Formula, Case, Functional, Remark, Result
Cl on O's site in amorphous In-Ga-Zn oxide (In:Ga:Zn = 1:1:2), "at an O site originally bonded to Ga at 1.88 Å, Zn at 2.02 Å, Zn at 2.07 Å, Zn at 2.08 Å, Fermi level at the conduction band minimum, against ½Cl2 and ½O2", HISS, a learned potential made the glass; not checked against measurements; one site in one model; may include the glass's own relaxation, formation energy of the defect in the +1 charge state 2.52 eV; formation energy of the defect in the -1 charge state 4.55 eV
CH adsorbed on Ru(0001) already carrying 3.9 N adatoms per square nanometre, periodic surface cell of 1.02 square nanometres, r²SCAN+rVV10//rev-vdW-DF2, the same calculation in rev-vdW-DF2 missed its lab check on clean surfaces; the search may have missed a lower arrangement of the layer, "formation energy (reference species: CH4(g), H2(g)) 1.08 eV; adsorption energy relative to that on the clean surface (positive = destabilized) 0.64 eV"
CHCHCHCHCH on Al-terminated θ-CuAl2(001), -, optB88-vdW//rev-vdW-DF2, the same calculation in rev-vdW-DF2 missed its lab check, "formation energy (reference species: CH4(g), H2(g)) 4.92 eV"
N occupying the oxygen site in amorphous 2:1:2 In-Ga-Zn oxide, "for E_F at the conduction band minimum and ½N2 and ½O2 reservoirs, at the oxygen site formerly bound to gallium at 1.78 and 1.91 Å and indium at 2.15 Å", HISS, "a learned potential made the glass; not checked against measurements, and a related check on crystals missed; a single hole may be bound too weakly; one site in one model", formation energy of the defect in the 0 charge state 4.96 eV
Cl interstitial in amorphous In-Ga-O (In:Ga = 1:1), "position occupied in the -1 charge state by chloride, with In–Cl bond distances of 2.47 and 2.80 Å, ε_F at the CBM, Cl chemical potential taken from ½Cl2", r2SCAN, a learned potential made the glass; not checked against measurements; one site in one model; includes a lasting rearrangement of the glass, formation energy of the defect in the -1 charge state -0.31 eV
cyclo[CH2CH2CHCHCH] adsorbed on Al-terminated γ-TiAl(110), -, RPBE//rev-vdW-DF2, the same calculation in rev-vdW-DF2 missed its lab check, "formation energy (reference species: CH4(g), H2(g)) 6.09 eV"
SiCl adsorbed on silicon-terminated C54-TiSi2(111) after deposition of 17.6 at./nm² of silicon, periodic surface cell of 1.36 square nanometres, RPBE//rev-vdW-DF2, the same calculation in rev-vdW-DF2 missed its lab check on clean surfaces; the surface itself rearranges; the layer rearranges into a lower form than its reference; an adsorbed state may be short-lived; the layer has a lower arrangement that the search missed; the search may have missed a lower arrangement of the layer, "ΔE_form with SiH4, HCl and H2 gases as the energy reference -0.93 eV; adsorption energy relative to that on the clean surface (positive = destabilized) -0.47 eV"
C2* on Si-terminated NbSi2(10-12), -, rev-vdW-DF2, this method missed its lab check, "formation energy (reference species: CH4(g), H2(g)) 3.25 eV"
nitrogen substituting for oxygen in amorphous gallium zinc oxide with Ga:Zn = 2:1, "for E_F at the conduction band minimum and ½N2 and ½O2 reservoirs, at the oxygen site formerly bound to gallium at 1.83 and 1.94 Å and zinc at 2.09 Å", r2SCAN, "a learned potential made the glass; not checked against measurements, and a related check on crystals missed; a single hole may be bound too weakly; one site in one model", formation energy of the defect in the 0 charge state 4.68 eV
oxygen vacancy (V_O) close to the interface between amorphous HfO2 and amorphous InGaZnO4, "0.0 Å into the amorphous HfO2 from interface 1, at a site bonded to 2 Hf + 1 In + 1 Zn, Fermi level at the VBM of amorphous InGaZnO4, against O2 molecules", r2SCAN, one site in one model; includes a wider rearrangement of the stack; not checked against measurements, "formation energy, charge state 0 3.67 eV"
COOH adsorbed on Mo(110) already carrying 5.3 Br adatoms per square nanometre, periodic surface cell of 1.12 square nanometres, r²SCAN+rVV10//rev-vdW-DF2, "the same calculation in rev-vdW-DF2 missed its lab check on clean surfaces; the layer rearranges into a higher form than its reference, and a lower one may exist", "ΔE_form with H2O, CH4 and H2 gases as the energy reference 0.98 eV; adsorption energy relative to that on the clean surface (positive = destabilized) 0.37 eV"
atomic H coadsorbed with 5.0 preadsorbed O atoms per nm² on Ir(111), periodic surface cell of 1.61 square nanometres, optB88-vdW//rev-vdW-DF2, the same calculation in rev-vdW-DF2 missed its lab check on clean surfaces, formation energy E_f with respect to gaseous H2 -0.36 eV
O_i point defect near the interface of a-Al2O3 on a-InGa3Zn2O8, "2.9 Å from interface 2 in a-Al2O3, bonded to 2 O for q = +2 and to 3 Al for q = -2, E_F at the VBM of a-InGa3Zn2O8, relative to O2 molecules", HSE06, one site in one model; not checked against measurements, "formation energy, charge state +2 -0.62 eV; formation energy, charge state +1 -0.33 eV; formation energy, charge state 0 1.27 eV; formation energy, charge state -1 3.64 eV; formation energy, charge state -2 5.83 eV"
Mo(NH)Br2* on the Mo/N-terminated β-Mo2N(001) surface, -, optB88-vdW//rev-vdW-DF2, "the same calculation in rev-vdW-DF2 missed its lab check; some starts fell apart, so it may be short-lived", "formation energy relative to Mo(s), HBr(g), NH3(g) and H2(g) -3.72 eV"
F interstitial in low-density amorphous InGaZnO4 (5.53 g/cm³), "fluoride site in the -1 state, F–cation distances 2.01 Å (Ga) and 2.26 Å (In), E_F at the CB edge, ref. ½F2", r2SCAN, a learned potential made the glass; not checked against measurements; one site in one model, formation energy of the defect in the -1 charge state -3.38 eV
HfNF* on Hf/N-terminated HfN(100), -, optB88-vdW//rev-vdW-DF2, the same calculation in rev-vdW-DF2 missed its lab check, "formation energy relative to Hf(s), HF(g), NH3(g) and H2(g) -2.82 eV"
"HCO/IrSi(011), Si-terminated, axes b < a < c", -, rev-vdW-DF2, this method missed its lab check, "ΔE_form with CH4, H2O and H2 gases as the energy reference 0.98 eV"
peroxide defect (q = +2) formed by hole self-trapping in amorphous Ga-Zn oxide with Ga:Zn = 1:5, "on atoms within a few Å of an O site at the top of the valence band, originally bonded to Zn at 1.91 Å, Zn at 1.92 Å, Zn at 2.06 Å, Zn at 2.08 Å, Fermi level at the conduction band minimum, against the perfect film", r2SCAN, "a learned potential made the glass; not checked against measurements, and a related check on crystals missed; one site in one model; the holes would rather be in the valence band", formation energy of the defect in the +2 charge state 3.70 eV
N occupying the oxygen site in amorphous 2:1:1 In-Ga-Zn oxide, "parent site O, CN = 3: Ga 1.87 Å, In 2.05 Å, In 2.14 Å, Fermi level: CBM, references: ½N2, ½O2", r2SCAN, "a learned potential made the glass; not checked against measurements, and a related check on crystals missed; one site in one model; the holes would rather be in the valence band", formation energy of the defect in the +1 charge state 5.73 eV
"adsorbed SiHI2 on NiSi(111) (mixed Ni/Si termination, 2.6 Si/nm² preadsorbed)", periodic surface cell of 1.16 square nanometres, RPBE//rev-vdW-DF2, the same calculation in rev-vdW-DF2 missed its lab check on clean surfaces, "ΔE_form with HI, SiH4 and H2 gases as the energy reference -1.54 eV"
oxygen vacancy (V_O) close to the interface between amorphous HfO2 and amorphous InGaZn4O7, "5.1 Å from interface 2 in a-InGaZn4O7, coordinated by 2 Ga and 2 Zn, E_F at the a-InGaZn4O7 VBM, chemical potential referenced to O2 molecules", HSE06, one site in one model; the defect moves or rebonds away from this site; not checked against measurements, "formation energy, charge state +1 2.39 eV"
RhCp adsorbed on Si-terminated MnP-type RhSi(011) (axes b < a < c), -, RPBE//rev-vdW-DF2, the same calculation in rev-vdW-DF2 missed its lab check, formation energy referenced to solid Rh and gas-phase CH4 and H2 5.38 eV
"CNH2/PtSi(011), Si-terminated, axes b < a < c", -, RPBE//rev-vdW-DF2, the same calculation in rev-vdW-DF2 missed its lab check; the surface itself rearranges, "ΔE_form with CH4, NH3 and H2 gases as the energy reference 2.56 eV"
CH2OH adsorbed on Al/Co-terminated CoAl(110), -, r²SCAN+rVV10//rev-vdW-DF2, the same calculation in rev-vdW-DF2 missed its lab check; the slab's lower magnetic state isn't used, "ΔE_form with CH4, H2O and H2 gases as the energy reference 0.79 eV"
interstitial F in amorphous In-Ga-Zn oxide (In:Ga:Zn = 3:1:1), "at a site where it rests at charge -1 as a fluoride ion, with F bonded to Ga at 1.95 Å, Zn at 2.12 Å, In at 2.25 Å, Fermi level at the conduction band minimum, against ½F2", DD-PBE0, a learned potential made the glass; not checked against measurements; one site in one model; includes a lasting rearrangement of the glass, formation energy of the defect in the -1 charge state -3.26 eV
Zr(cyclo[CCHCHCHCH])Cp adsorbed on Si-terminated ZrSi2(021) (axes c < a < b), -, rev-vdW-DF2, this method missed its lab check, formation energy referenced to solid Zr and gas-phase CH4 and H2 7.35 eV
N on O's site in amorphous In-Ga-Zn oxide (In:Ga:Zn = 1:2:1), "at an O site originally bonded to Ga at 1.84 Å, Ga at 1.93 Å, In at 2.10 Å, Zn at 2.30 Å, Fermi level at the conduction band minimum, against ½N2 and ½O2", HISS, "a learned potential made the glass; not checked against measurements, and a related check on crystals missed; a single hole may be bound too weakly; one site in one model", formation energy of the defect in the 0 charge state 4.72 eV
Rh(C2H4)2Cp adsorbed on Rh(111) precovered with 12.7 H per nm², periodic surface cell of 1.57 square nanometres, RPBE//rev-vdW-DF2, the same calculation in rev-vdW-DF2 missed its lab check on clean surfaces, formation energy (against Rh(C2H4)2Cp(g)) 0.62 eV; adsorption energy relative to that on the clean surface (positive = destabilized) 0.35 eV
Cp adsorbed on Al/Rh-terminated RhAl(110), -, rev-vdW-DF2, this method missed its lab check, "formation energy (reference species: CH4(g), H2(g)) 4.88 eV"
F on O's site in amorphous In-Zn oxide (In:Zn = 5:1), "at an O site originally bonded to In at 2.04 Å, In at 2.06 Å, In at 2.08 Å, Fermi level at the conduction band minimum, against ½F2 and ½O2", DD-PBE0, "a learned potential made the glass; not checked against measurements; one site in one model; the ion has left its site, so it's more like an interstitial near a neutral vacancy", formation energy of the defect in the -1 charge state -0.31 eV
SiH* on Si-terminated TaSi2(10-12), -, optB88-vdW//rev-vdW-DF2, the same calculation in rev-vdW-DF2 missed its lab check, "formation energy (reference species: SiH4(g), H2(g)) -0.55 eV"
Ta(N(CH3)2)4(NH) adsorbed on N-terminated ε-TaN(10-11), -, optB88-vdW//rev-vdW-DF2, "the same calculation in rev-vdW-DF2 missed its lab check; some starts fell apart, so it may be short-lived", "formation energy relative to Ta(s), CH4(g), NH3(g) and H2(g) 1.53 eV"